Simulation summary

| formula | symmetry | case | theory | density of states within about 0.2 eV of the Fermi level [states/eV per atom] |
|---|---|---|---|---|
| TiTaNb6 intermetallic | Amm2 | in the TiTaW6 lattice | SG4 | 1.415 |